{"formula": "homogeneous gas-phase protolytic reaction between Ti(OH)Cl3 and H2O producing Ti(OH)2Cl2 and HCl", "xc": "transition-state theory with Eckart tunneling on ωB97M-V//ωB97X-D3(BJ)", "remark": "this method missed its lab check on rates", "base-10 logarithm of the limiting high-pressure rate constant k∞ in cm³ molecule⁻¹ s⁻¹ at 100 °C": -19.3, "base-10 logarithm of the limiting high-pressure rate constant k∞ in cm³ molecule⁻¹ s⁻¹ at 200 °C": -18.2, "base-10 logarithm of the limiting high-pressure rate constant k∞ in cm³ molecule⁻¹ s⁻¹ at 300 °C": -17.4, "base-10 logarithm of the limiting high-pressure rate constant k∞ in cm³ molecule⁻¹ s⁻¹ at 400 °C": -16.8}
{"formula": "gas-phase reaction Mo(N(CH3)2)4 + cyclo[OSiH2OSiH2] → Mo(OSiH2OSiH2N(CH3)2)(N(CH3)2)3", "case": "second reactant: a molecular model of a siloxane ring of two Si; surface modeled: silica", "xc": "transition-state theory with Eckart tunneling on PBE0-D3(BJ)//ωB97X-D3(BJ)", "remark": "not checked against measurements; part of the path wasn't followed, so the barrier may be higher; overstated, as the saddle lies below the reactants", "base-10 logarithm of the limiting high-pressure rate constant k∞ in cm³ molecule⁻¹ s⁻¹ at 100 °C": -9.6, "base-10 logarithm of the limiting high-pressure rate constant k∞ in cm³ molecule⁻¹ s⁻¹ at 200 °C": -10.1, "base-10 logarithm of the limiting high-pressure rate constant k∞ in cm³ molecule⁻¹ s⁻¹ at 300 °C": -11.0, "base-10 logarithm of the limiting high-pressure rate constant k∞ in cm³ molecule⁻¹ s⁻¹ at 400 °C": -11.6}